First-principles data

* Sr₆As₂PS (P2₁/c): r2SCAN+rVV10 E_f -1.42 eV atom⁻¹